Simulation summary

Randomly placed interstitial O atoms in cubic CoAl (cobalt aluminide) (space group Pm-3m) (defect-to-lattice-site ratio 2.8:100, initial spin moments aligned parallel) was studied in DFT-PBEsol (remark: the interstitials may not be on their most stable site), where its mean size of an atom's magnetic moment equals 0.00 μB and its largest size of an atom's magnetic moment equals 0.15 μB.

Randomly placed Si vacancies in orthorhombic Ni2Si (dinickel silicide) (space group Pnma) (12.0 per 100 lattice sites, i.e. 36% of the Si sublattice, ferromagnetic initialization) was studied in r2SCAN on PBEsol geometries (remark: the lattice partly rebuilt itself on relaxing; not fully relaxed; this functional tends to overestimate metals' moments), where its mean size of an atom's magnetic moment equals 0.04 μB and its largest size of an atom's magnetic moment equals 0.73 μB.

Within LDA on PBEsol geometries, antisite disorder in orthorhombic Al2Ti (space group Cmmm) (Bragg–Williams order parameter -0.01, with 1 for perfect order and 0 for complete disorder, initialized ferromagnetically) (remark: relaxed without spin) is found to have a mean size of an atom's magnetic moment of 0.00 μB and a largest size of an atom's magnetic moment of 0.00 μB.

Randomly placed interstitial O atoms in hexagonal VSi2 (vanadium disilicide) (space group P6222) (defect-to-lattice-site ratio 3.2:100, initial spin moments aligned parallel) was studied in DFT-PBEsol (remark: the interstitials may not be on their most stable site), where its mean size of an atom's magnetic moment equals 0.00 μB and its largest size of an atom's magnetic moment equals 0.01 μB.

Within r2SCAN on PBEsol geometries, randomly placed Cr atoms on Ti sites in orthorhombic TiSi2 (titanium disilicide) (space group Fddd) (11.9 per 100 lattice sites, i.e. 36% of the Ti sublattice, ferromagnetic initialization) (remark: this functional tends to overestimate metals' moments) is found to have a mean size of an atom's magnetic moment of 0.10 μB and a largest size of an atom's magnetic moment of 1.36 μB.

Randomly placed Co vacancies in orthorhombic Co2Si (dicobalt silicide) (space group Pnma) (3.1 per 100 lattice sites, i.e. 5% of the Co sublattice, ferromagnetic initialization) was studied in r2SCAN on PBEsol geometries (remark: any ferromagnetism of this host is weak, and may not be real; this functional tends to overestimate metals' moments), where its mean size of an atom's magnetic moment equals 0.51 μB and its largest size of an atom's magnetic moment equals 1.13 μB.

Randomly placed Ni atoms on Al sites in Ni3Al (space group Pm-3m) (2.9 per 100 lattice sites, or 12% of the Al sites, begun with parallel moments) was studied in DFT-PBEsol (remark: any ferromagnetism of this host is weak, and may not be real), where its mean size of an atom's magnetic moment equals 0.23 μB and its largest size of an atom's magnetic moment equals 0.68 μB.

Within DFT-PBEsol, randomly placed Ru atoms on Al sites in RuAl (space group Pm-3m) (2.8 per 100 lattice sites, or 6% of the Al sites, begun with parallel moments) is found to have a mean size of an atom's magnetic moment of 0.04 μB and a largest size of an atom's magnetic moment of 1.28 μB.